DFT results

[r²SCAN, with a whole hole] tetragonal DyNbO₄ in I4₁/a, no. 88, element: O, hole: whole: energy of the first inflection in the oxygen K-edge XANES in the full core-hole (FCH) approximation = 531.4 eV, energy of the first absorption maximum at the oxygen K edge in the full-core-hole (FCH) approximation = 531.8 eV, O K-edge XANES first-peak cross section (full core hole) = 0.889 Mb, position of the oxygen K-edge absorption maximum in the full core-hole (FCH) approximation = 533.9 eV